Computed values

According to r2SCAN, Ti4AuZn3 (space group Pmma, orthorhombic) has a saturation magnetization of 0.39 T and a spin polarization at EF of 6 %.
At the r2SCAN+U level, Fr2VOF4·H2O (space group C2/c, monoclinic) shows a saturation magnetization of 0.064 T.
According to r2SCAN, AgV4S8 (space group F-43m) has a saturation magnetization of 0.26 T and a spin polarization at EF of 75 %.
According to r2SCAN, Sc3Zr (space group P-6m2, hexagonal) has a saturation magnetization of 0.20 T and a spin polarization at EF of -7 %.
At the r2SCAN+rVV10 level, Ag2TiV2Te6 (space group C2/m, monoclinic) shows a saturation magnetization of 0.18 T and a spin polarization at EF of 62 %.
According to r2SCAN, Y3PdSi3 (space group Imm2, orthorhombic) has a saturation magnetization of 0.041 T and a spin polarization at EF of 7 %.
At the r2SCAN level, MgFe22B6 (space group Fm-3m, cubic) shows a saturation magnetization of 2.09 T and a spin polarization at EF of -49 %.
At the r2SCAN+U level, NaMoF6 (space group C2/m, monoclinic) shows a saturation magnetization of 0.088 T.
According to r2SCAN, Cs2PuB2O7 (space group C2/c, monoclinic) has a saturation magnetization of 0.11 T.
At the r2SCAN+U+rVV10 level, InCrBr2Cl (space group P4/mmm, tetragonal) shows a saturation magnetization of 0.35 T and a spin polarization at EF of 100 %.
According to r2SCAN, RbCr5Se8 (space group C2/m) has a saturation magnetization of 0.57 T.
According to r2SCAN+rVV10, CoTiTe2 (space group Cmce, orthorhombic) has a saturation magnetization of 0.13 T and a spin polarization at EF of -41 %.
According to r2SCAN+U, hexagonal ytterbium manganite (space group P6_3cm, hexagonal) has a saturation magnetization of 0.45 T.
According to r2SCAN, Gd2RuB6 (space group Pbam, orthorhombic) has a saturation magnetization of 1.66 T and a spin polarization at EF of 57 %.
According to r2SCAN+U, Ce2Th3O9 (space group I-4m2, tetragonal) has a saturation magnetization of 0.11 T.
According to r2SCAN, AgHfF6 (space group Fm-3m, cubic) has a saturation magnetization of 0.078 T.
According to r2SCAN+U, melilite-type K2CoV2O7 has a saturation magnetization of 0.18 T.
At the r2SCAN level, PuWN3 (space group R3c) shows a saturation magnetization of 0.93 T.
At the r2SCAN level, Fe5Co (space group P-3m1, trigonal) shows a saturation magnetization of 2.53 T and a spin polarization at EF of -61 %.
According to r2SCAN+rVV10, Ba2PdUS5 (space group Cmc2_1, orthorhombic) has a saturation magnetization of 0.064 T and a spin polarization at EF of 36 %.
At the r2SCAN+U level, CaNi2O4 (space group Pbcm) shows a saturation magnetization of 0.33 T.
According to r2SCAN, Li3Cr2PuS6 (space group C2/m, monoclinic) has a saturation magnetization of 0.61 T.
At the r2SCAN level, Sc2Pd3Al9 (space group C2/c, monoclinic) shows a saturation magnetization of 0.048 T and a spin polarization at EF of 52 %.
At the r2SCAN level, BaNpNbO6 (space group P-31c) shows a saturation magnetization of 0.15 T.
According to r2SCAN, Ta3MoMn2 (space group P4/mmm, tetragonal) has a saturation magnetization of 0.039 T and a spin polarization at EF of -24 %.
At the r2SCAN+rVV10 level, Rb4PaNp3Te8 (space group R-3m, rhombohedral) shows a saturation magnetization of 0.27 T and a spin polarization at EF of 100 %.
According to r2SCAN+U, TlNiAlF6 (space group P312, trigonal) has a saturation magnetization of 0.17 T.
According to r2SCAN, Ti3FeRu4 (space group P4/mmm, tetragonal) has a saturation magnetization of 0.45 T and a spin polarization at EF of 28 %.
According to r2SCAN+rVV10, K2UPu2Se6 (space group C2/m, monoclinic) has a saturation magnetization of 0.39 T.
At the r2SCAN+rVV10 level, C6H12CuN6O10 (space group P-1, triclinic) shows a saturation magnetization of 0.037 T.
At the r2SCAN level, NpFeRh2 (space group P4/mmm) shows a saturation magnetization of 0.072 T and a spin polarization at EF of -85 %.
At the r2SCAN level, AmPd2 (space group Fd-3m, cubic) shows a saturation magnetization of 1.42 T and a spin polarization at EF of 68 %.